CGe2Mn2Pr (P4/mmm) by MACE-MPA-0 (machine-learned potential) -> stiffness matrix element C44 62.22 GPa
CNNbZr (P4/mmm), at a pressure of 4 GPa by DFT-LDA -> D(EF) 0.348 states/eV per atom, avg. Fermi velocity vF 7.942 10⁵ m/s
CoIr2Ni5Si8 (Pm) by MACE-MPA-0 (machine-learned potential) -> bulk modulus B 172 GPa
C, two-dimensional crystal, isotropic in-plane strain of +0.5% by r2SCAN meta-GGA -> computed Eg 0.00 eV
CdF2I2K2 (P4/mmm) by r2SCAN+rVV10 -> me* 0.39 m_0
O6SnSr2Ti (C2/m) by SevenNet-l3i5 (machine-learned potential) -> atomic volume 13.0 Å3/atom
Ca2CdCo3O6 (Fmmm) by PBE+U -> largest single-site spin moment (m_max) 2.630 Bohr magnetons
La2NiSb4Zn (P-4m2), at a pressure of 2 GPa by GGA-PBEsol -> relative volume variation -2.581 %
C2SiTi (P63mc) by DFT-LDA -> lowest q = 0 optical phonon frequency ν_opt (minus sign if imaginary) 105.9 cm^-1
HgMg5SSe3Te2 (Cm) by GGA-PBEsol -> length of lattice vector a 15.83 angstrom, b-axis length 4.315 angstrom, cell parameter along the c axis 10.22 angstrom, density 4.170 g/cm3, mean nearest-neighbor separation 2.583 angstrom, β (conventional cell) 105.2 deg
ReS2TaTe2 (P3m1) by rev-vdW-DF2 -> ΔHf -0.40 eV per atom
GeSi (P3m1), +0.75% [0001] uniaxial strain by SCAN -> strain-induced change in total energy 1.035 meV atom⁻¹, uniaxial stress (tension positive) 1.453 GPa